| formula | theory | remark | result |
|---|---|---|---|
| Ta(CH3OH)(CH3O)2(NH)* → Ta(CH3O)2(NH)* + CH3OH* on the N-terminated ε-TaN(10-11) surface | rev-vdW-DF2 | - | Ta-O distance in the transition state (breaking bond) 3.38 Å; magnitude of the transition state's imaginary frequency (rigid slab) 42 cm-1; net Bader charge on the adsorbate in the transition state -0.12 e; zero-point correction to the forward barrier -0.06 eV |
| the reaction TaCp(CO)3* → TaCp(CO)2* + CO* on Si-terminated TaSi2(10-12) | rev-vdW-DF2 | the barrier may be far too high, as the path may not begin at the reactant's lowest pose; an earlier saddle may be higher | Ta-O distance in the transition state (breaking bond) 2.78 Å; magnitude of the transition state's imaginary frequency (rigid slab) 99 cm-1; net Bader charge on the adsorbate in the transition state -0.17 e; zero-point correction to the forward barrier -0.01 eV |
| the reaction Ta(CH3O)2* → Ta(CH3O)* + CH3O* on Al-terminated Al3Ta(110) | rev-vdW-DF2 | the saddle has no imaginary mode on a rigid slab; an earlier saddle may be higher | Ta-O distance in the transition state (breaking bond) 3.03 Å; net Bader charge on the adsorbate in the transition state -1.44 e; zero-point correction to the forward barrier 0.00 eV |